Computed values

Ga4P2AsSb (Cm, No. 8)
functional: r²SCAN
V/N: 23 Å^3/atom

MnRuRh2Ga2 (Cm, No. 8)
functional: HSE
V/N: 14 Å^3/atom